We ran r2SCAN+rVV10 on AlMnSi [No. 22] and found that its calculated smallest direct band-gap energy E_g,dir is 0.92 eV.
When O4SeZr [No. 19] is calculated with HSE06, the calculated smallest direct band-gap energy E_g,dir is 5.49 eV.
When silver cyanate [No. 11] is calculated with HSE06, the calculated smallest direct band-gap energy E_g,dir is 4.67 eV.
When AsMgO4Rb [No. 11] is calculated with HSE06, the calculated smallest direct band-gap energy E_g,dir is 5.58 eV, the theoretical density is 3.21 g/cc and the decomposition energy (negative if stable) is 29 meV per atom.
When Mo3S8Te6W4 [No. 147] is calculated with r2SCAN+rVV10, the calculated smallest direct band-gap energy E_g,dir is 0.70 eV.
We ran HSE06 on CsNa2Sb3Sn3 [No. 156] and found that its calculated smallest direct band-gap energy E_g,dir is 0.59 eV.
We ran HSE06 on ordered Hg0.5Zn0.5Se [No. 122] and found that its calculated smallest direct band-gap energy E_g,dir is 1.00 eV.
When AlGaTe5 [No. 82] is calculated with HSE06, the calculated smallest direct band-gap energy E_g,dir is 1.92 eV and the calculated E_g^SOC is 1.56 eV.